Task: estimate the DFT (LDA) result for the (10-10) surface of NbSiC2 (P63mc) (13.7 Å film).
Answer: surface energy per unit area 1.70 J/m2